Crystal, Symmetry, System, Functional, Remark, Result
"hydroxylated monoclinic HfO2(001), with 7.6 bridging OH per nm², then modified (OH replaced by Br: 3.8 per nm²)", -, "recoil ejection of Br from the surface, Br sitting 0.87 Å below the top atom, 2-fold coordinated to substrate Hf, kicked straight out along the normal, lateral cell area 1.06 nm², 0 K", r2SCAN+rVV10 on r2SCAN geometries, not checked against measurements, frozen-atom removal energy (to take neutral Br far away with every atom frozen) 5.63 eV
alpha-alumina, -, "Y at the Al position adjacent to Mg at the Al position, charge +2, spin 3/2, about C1 symmetry, nucleus: O with 3 Al at 1.90 to 1.95 Å, 1 O at 2.18 Å and 1 Mg at 2.41 Å, 2.79 Å from the atom with the most spin", r2SCAN on HSE06 geometries, in a test radical the isotropic part was over 25% off the all-electron value, isotropic ¹⁷O hyperfine coupling a -28.7 MHz; axial ¹⁷O hyperfine coupling b (A∥ = a + 2b) -30.2 MHz
amorphous oxide of Ga and Zn in the atomic ratio 1:5, -, "O atom (bonded to 4 Zn; 3.15 Å from the defect) at an O vacancy holding one H (charge -1; as H on metal; the missing O was bonded to 5 Zn; nearest metals Zn at 2.0 Å, Zn at 2.0 Å, Zn at 2.2 Å, Zn at 2.4 Å and Zn at 2.5 Å)", HSE06 on r2SCAN geometries, "such values missed their lab check; a learned potential made the glass; it may ionize in a larger cell; metals trap two of the electrons, and in HSE06 such forms are almost never as stable as charge +1", quadrupole coupling C_Q of ¹⁷O -3.48 MHz
amorphous In-Ga oxide (In:Ga = 1:2), -, "Ga atom (bonded to 4 O; 2.78 Å from the defect) at interstitial H (charge -1; as a hydroxyl; nearest metals Ga at 2.5 Å, In at 2.6 Å, Ga at 2.8 Å, In at 2.9 Å and Ga at 2.9 Å)", r2SCAN, "not checked against measurements; a learned potential made the glass; metals trap two of the electrons, and in HSE06 such forms are almost never as stable as charge +1; includes a lasting rearrangement of the glass; without the cell's charged background, about 0.2 eV higher per unit of positive charge; with the core hole its sign may differ", initial-state Ga 1s binding-energy shift (relative to its element's mean in the defect-free film) 0.15 eV; initial-state Ga 1s binding-energy shift (relative to the same atom without the defect) 0.37 eV
BN, F-43m, "Mg on B's site next to interstitial H, charge -2, Cs symmetry, local vibrational mode: the 3rd highest of 3, a bend or wag of H across its bond to B", r2SCAN, -, harmonic wavenumber 1766 cm-1
bare low-quartz SiO2(0001) closed by Si-O-Si bridges, -, "band of the symmetric C-H stretch of CH3 bonded to N (2 modes per cell) at the reacting site after the step SiMe3(NMe2) → SiMe3* + NMe2*, computational cell 1.4 nm² in area", r2SCAN+rVV10, not checked against measurements; the product may have lower forms, "infrared intensity (per cell, field normal to the surface) 44 km/mol"
aqueous half-reaction [GeCl2(OH)2(H2O)] + 2 H⁺ + 2 e⁻ ⇌ [GeCl2(H2O)] + 2 H2O, -, -, PBE0-D3(BJ)/SMD//B3LYP-D4 with 12 explicit outer waters, the method's mean absolute error on like measurements is 0.19 V, standard reduction potential vs SHE -0.01 V
"GaInS2Se monolayer of the α-In2Se3 structure type, stacked S-Ga-Se-In-S upward from the bottom", -, "polar form = the one with the fourfold metal at the bottom, this one polar too but AbBaC-stacked, with the cell kept at the polar form's", r2SCAN+rVV10, not checked against measurements, energy relative to the polar form -1.49 meV per 5-atom cell